formula & space group & case & functional & remark & nearest-neighbour Bi–S distance, charge state +5 [Å] & off-center distance of the Bi dopant, charge state +5 [Å] & nearest-neighbour Bi–S distance, charge state +4 [Å] & off-center distance of the Bi dopant, charge state +4 [Å] & nearest-neighbour Bi–Zn distance, charge state +2 [Å] & off-center distance of the Bi dopant, charge state +2 [Å] \\
\hline
cubic Zn$_{4}$SeS$_{3}$ & P$\bar{4}$3m & Bi at the Se position (Bi$_\text{Se}$), atomically ordered alloy & DD-RSH-CAM & this charge state isn't settled & 2.50 & 1.86 & 2.55 & 1.58 & 2.88 & 0.03 \\